DFT results

- rhombohedral V2SSeTe2 (R3m), cell parameters taken from Zr2SSeTe2: rVV10 DOS near EF (about ±0.2 eV) 0.563 states/eV per atom, spin polarization near EF 80.88 %, maximum atom-resolved spin moment 1.210 μB
- trigonal Sb3AlN3P (P3m1), cell parameters taken from In3AlN3P: DFT-PBEsol DOS near EF (about ±0.2 eV) 0.387 states/eV per atom
- HfZr3Ga2 (Fmm2): HSE12 DOS near EF (about ±0.2 eV) 0.705 states/eV per atom
- orthorhombic AuF2 (Cmce), ε_[001] = +2%, uniaxial: BEEF-vdW (remark: doubtful: it relaxed to a cell whose proportions differ from the given one's by over 8%) DOS near EF (about ±0.2 eV) 0.507 states/eV per atom, strain energy Es 0.271 meV atom⁻¹, uniaxial stress (tension positive) 0.332 GPa
- RuPt (Pm-3m): DFT-HSE06 DOS near EF (about ±0.2 eV) 0.865 states/eV per atom, mean Fermi speed 6.323 10⁵ m/s
- rhombohedral AgAl4 (R-3m): DFT-PBEsol DOS near EF (about ±0.2 eV) 0.316 states/eV per atom
- tetragonal Mg3Au4Zn (P4/mmm): DFT (LDA) DOS near EF (about ±0.2 eV) 0.278 states/eV per atom
- hexagonal RuW3CN3 (P-6m2), cell parameters taken from NbW3CN3: HSE12 DOS near EF (about ±0.2 eV) 0.414 states/eV per atom
- trigonal Mo2SSe2Te (P3m1): DFT (LDA) DOS near EF (about ±0.2 eV) 0.366 states/eV per atom
- monoclinic SbTe5 (P2/m), +1% equibiaxial strain in (001): DFT-HSE06 (remark: doubtful: the k-mesh, or the interpolation on it, may be too coarse) DOS near EF (about ±0.2 eV) 0.362 states/eV per atom
- TaNbCo6 (Fm-3m), +3% biaxial strain in the (110) plane: DFT-r2SCAN DOS near EF (about ±0.2 eV) 0.781 states/eV per atom, strain energy Es 33.67 meV atom⁻¹, mean in-plane normal stress in the tension-positive convention 14.57 GPa
- orthorhombic Zn3ScS4 (Cmmm), cell parameters taken from Mg3ScS4: DFT-HSE06 DOS near EF (about ±0.2 eV) 0.288 states/eV per atom
- tetragonal BaCdIn3 (I-4m2), ε_[100] = +2%, uniaxial: r2SCAN+SOC DOS near EF (about ±0.2 eV) 0.344 states/eV per atom
- Pd3CuIn2 (P4/mmm): DFT (LDA) DOS near EF (about ±0.2 eV) 0.378 states/eV per atom
- Hf2Mo (Cmcm), +2% uniaxial strain along [010]: v2-sregTM DOS near EF (about ±0.2 eV) 1.170 states/eV per atom
- orthorhombic Hf3TiIn (Imm2), ε_[100] = +3%, uniaxial: DFT-r2SCAN DOS near EF (about ±0.2 eV) 0.898 states/eV per atom, strain energy Es 3.412 meV atom⁻¹, uniaxial stress (tension positive) 1.839 GPa
- tetragonal Sc4In2C (I4/mmm): AM05 DOS near EF (about ±0.2 eV) 0.713 states/eV per atom
- tetragonal Zn2PS4 (I-42m): r2SCAN+D3(BJ)-ATM DOS near EF (about ±0.2 eV) 0.447 states/eV per atom
- tetragonal NbIn3 (I4/mmm): SCAN DOS near EF (about ±0.2 eV) 0.168 states/eV per atom, mean Fermi speed 3.105 10⁵ m/s
- orthorhombic SrPtSb2 (Cmmm): DFT-r2SCAN DOS near EF (about ±0.2 eV) 0.163 states/eV per atom
- orthorhombic Ba2Ir2RhAuB4 (C222): DFT-HSE06 DOS near EF (about ±0.2 eV) 0.270 states/eV per atom
- trigonal ZrSn2Se4Te2 (P3m1), +0.75% equibiaxial strain in (0001): r2SCAN+rVV10 DOS near EF (about ±0.2 eV) 0.122 states/eV per atom
- cubic MgCu4In (F-43m): DFT (LDA) DOS near EF (about ±0.2 eV) 0.448 states/eV per atom
- PtAl4 (I4/mmm): DFT-r2SCAN DOS near EF (about ±0.2 eV) 0.319 states/eV per atom, Voigt–Reuss–Hill shear modulus 69.14 GPa, Hill Young's modulus EH 174.2 GPa, C11 242.1 GPa, C12 47.74 GPa, C13 65.11 GPa